{"compound": "cobalt at a Σ5 coincidence-site-lattice symmetric tilt boundary in fcc Cu, (310) plane and [001] tilt axis", "system": "substitutional solute on the Cu site, 2.47 atoms nm⁻²", "method": "LDA", "magnetic moment at the Co solute site [μ_B]": 1.51}
{"compound": "Co at a (10-11)[1-210] STGB in hcp Ru", "system": "substitutional solute on the Ru site, 2.53 atoms nm⁻²", "method": "r2SCAN", "remark": "the functionals differ on the solute's moment", "magnetic moment at the Co solute site [μ_B]": 1.43}